- trigonal InGaP$_2$ (P3m1), -2.25% [1$\bar{1}$00] uniaxial strain: GFN1-xTB (tight binding) energy relative to the unstrained structure 3.489 meV/atom, axial stress under uniaxial loading (tensile positive) -2.061 GPa
- HfSeTe (P3m1), +3% biaxial strain in the (0001) plane: r2SCAN+D3(BJ) lowest optical-branch frequency at the BZ center (negative for an imaginary mode) 90.71 1/cm
- monoclinic Cl4InK2Rb (#10), ε_biax = -1.5% in the (001) plane: HSE06 calculated minimum direct energy gap 4.386 eV
- tetragonal SrLaSi$_4$ (I$\bar{4}$m2): HISS electronic density of states near the Fermi level (within about 0.2 eV) 0.243 states/eV per atom
- cubic W$_2$MnRu (Fm$\bar{3}$m): r2SCAN+SOC electronic density of states near the Fermi level (within about 0.2 eV) 1.013 states/eV per atom, maximum site-projected spin moment 2.491 μB, largest magnitude of the atomic orbital moment μ$_L$ 0.049 μB
- rhombohedral NbW$_6$ (R$\bar{3}$m): MACE-MPA-0 (machine-learned potential) bulk modulus B 352 GPa
- tetragonal LaGa$_3$Al$_4$ (P4/mmm): PET-OMat-S (machine-learned potential) bulk modulus B 68 GPa
- orthorhombic YPd (Cmcm), +2.4% [010] uniaxial strain: r2SCAN cell parameter a 3.717 Å, b lattice parameter 10.71 Å, c-axis length 4.510 Å, D$_{calc}$ 7.226 g cm⁻³, avg. NN distance r$_{NN}$ 2.939 Å, minimum distance from Pd to its nearest neighbors 2.904 Å
- tetragonal CdHg$_2$ZnS$_4$ (I$\bar{4}$2m): PBEsol (remark: without LO-TO splitting) highest-frequency Γ mode without LO–TO splitting 299 1/cm
- monoclinic BaSrCaB$_2$O$_6$ (Cm): SevenNet-0 (machine-learned potential) volume 13.7 Å3/atom
- trigonal NiRu$_2$Al$_3$ (P$\bar{3}$m1): r2SCAN volume 12.7 Å3/atom
- tetragonal Mn$_4$AlIn$_3$ (I4/mmm): r2SCAN volume 17.3 Å3/atom